HSE06+D3 predicts that ordered Al0.125In0.125Ga0.75Te0.75S0.25 (Cm) has an energy of mixing from InGa3Te3S and AlGa3Te3S in the P3m1 structure of -7.732 meV/atom.